Calculated properties

[LAK on r2SCAN geometries] amorphous indium zinc oxide with an atomic In:Zn ratio of 2:1, O atom (bonded to 2 In and 2 Zn; 2.60 Å from the defect) at an O vacancy holding two H (charge 0; as two H on metals; the missing O was bonded to 4 In; nearest metals In at 2.1 Å, In at 2.3 Å, In at 2.4 Å, In at 2.8 Å and Zn at 3.7 Å) (remark: such values missed their lab check; a learned potential made the glass): ¹⁷O C_Q = 2.96 MHz
[r2SCAN on r2SCAN+rVV10 geometries] F on the O site at the 180° ferroelectric domain wall on the (100) plane in tetragonal BaTiO3, epitaxially strained to SrTiO3 (a and b fixed), charge state q = +1, defect at fractional coordinates (0.5, 0.5, 0) of the non-polar parent cell, one defect per 65 Å² of wall, planar wall motion (remark: not checked against measurements; the defect partly reverses its neighbours; uncorrected for its images' field, which can attract the wall): barrier to the wall stepping through the defect in the more favourable direction = 0.165 eV, activation energy for the domain wall to step through the defect (harder direction) = 0.165 eV, overall activation energy for the domain wall to cross the defect, easier direction = 0.368 eV, overall activation energy for the domain wall to cross the defect, harder direction = 0.368 eV
[TASK] nitrogen interstitial close to the SiO2/Si3N4 interface, site in a-Si3N4 at 5.9 Å from interface no. 1, coordinated by 3 Si in the +1 state and by 3 Si in the -1 state (remark: one site in one model; the same calculation in HSE06 missed its lab check): thermodynamic charge-state transition energy (0/-1) measured from the valence band top of amorphous Si3N4 = 1.03 eV
[r2SCAN on r2SCAN+rVV10 geometries] phosphosilicate glass with one P to eight Si (modelled as Si32P4O74), reaction Si-O + CH3OH → Si-OCH3 + H-O of one molecule with one Si-O bond, at one 1.63 Å bond picked for a low transition state, with the attacked Si bonded to 4 O, and the leaving O to 1 P and 1 Si at an angle of 155° to the bond (remark: not checked against measurements; the glass is a bond-switching model): energy of the pre-reaction complex relative to the gas-phase molecule and the bare glass = -0.15 eV
[RPBE//rev-vdW-DF2] dissociation of adsorbed SiH2I2 into SiHI2* and H* on Si-terminated CoSi2(111) bearing 0.7 ⁱPr-DAD per nm², 1.49 nm² cell, iPr-dad: 1,4-diisopropyl-1,4-diazabutadiene (remark: the saddle is mainly another motion than the bond's breaking; the clean surface's cell may differ in width; the clean surface's value is doubtful): ΔETS relative to the clean surface (gas-phase reference for both) = 0.14 eV
[HSE06] O vacancy with added 2 H near the interface of HfO2/SiO2 on Si(001) (model 2), 0.0 Å deep in Si, interface 1, top SiO2/Si(001) interface (remark: one site in one model): net spin polarization N↑ − N↓ in charge state +1 = 1 Bohr magnetons, Hirshfeld spin on the main spin-bearing atom, Si, q = +1 = 0.47 Bohr magnetons
[transition-state theory on HSE06-D3(BJ)//r2SCAN+rVV10 with a CCSD(T) cluster correction] Ge(111):H (1 H per top Ge), etch step (*Ge)SiH2Cl + HF(g) + H2O(g) → *GeH + H2O(g) + SiH2ClF(g) (HF breaking the last Si-Ge back bond, with H2O as the proton's relay), supercell cross-section 1.25 nm² (remark: r2SCAN+rVV10 missed its lab check on barriers): log10 of the rate constant in s⁻¹ for reaction from the adsorbed state at 25 °C = -8.8, log10 of the rate constant in s⁻¹ for reaction from the adsorbed state at 250 °C = -1.1, log10 of the rate constant in s⁻¹ for reaction from the adsorbed state at 600 °C = 2.9
[HSE06] bixbyite yttrium oxide, F on the O site, μ_tot(q = +1) = 0 μB, μ_tot(q = 0) = 1 μB (remark: from an extrapolated curve; such barriers missed their lab check, and real ones can be far lower): classical e⁻ capture barrier (CCD curve crossing, q_initial = +1) = 0.10 eV, activation barrier for capture of an electron at charge +1, Marcus model = 0.11 eV
[HSE06] bixbyite indium oxide, Mo on the In site adjacent to F at an interstitial site, 0 charge state, total spin 1, In site with 6 bonds to O averaging 2.19 Å, approximate point group C1: spin population summed over all F atoms = 0.03 electrons, spin population summed over all In atoms = 0.06 electrons, spin population summed over all Mo atoms = 1.65 electrons, spin population summed over all O atoms = 0.26 electrons
[rev-vdW-DF2] RuCp2 adsorbed on bare Nb(110), coverage 0.81 per nm², intact (remark: partly dissociated, with a bond stretched by over 18%): shortest interfacial Ru-Nb bond, adsorbate Ru to substrate Nb = 2.62 Å
[HISS] H interstitial in amorphous Sn-Zn-O (Sn:Zn = 2:1), site-averaged (remark: a learned potential made the glass; not checked against measurements; some of its traps are shallow in r2SCAN, and may ionise in a larger cell): (+/-) level's depth below the conduction band minimum = -0.39 eV, CTL (+1/-1) depth from the CBM, including any downhill hop at each charge = -0.45 eV
[r2SCAN with HSE06 band edges] fluorite calcium fluoride, Cd on the Ca site, using elemental reference phases for the atomic chemical potentials (remark: not checked against measurements): formation energy with the Fermi level at midgap = 5.24 eV, stable charge state q at midgap EF = 0.00 e